[r2SCAN+rVV10] OH-terminated amorphous HfO2 (6.7 OH nm⁻²), C atom (in a molecule with no bond to the surface; bonded to 3 H and Si; one of 6 alike) of intact adsorbed SiMe3(NHSiMe3), coverage = 0.84/nm2 (remark: one small patch, and a learned potential made the glass): bonded C–H distance = 1.09 Å, bonded C–Si distance = 1.87 Å, height above the topmost non-hydrogen atom of the adsorbate-free surface = 0.1 Å